Calculated properties

AgPt2Ta (space group P4/mmm) by DFT-HSE06 -> formation energy -0.45 eV/atom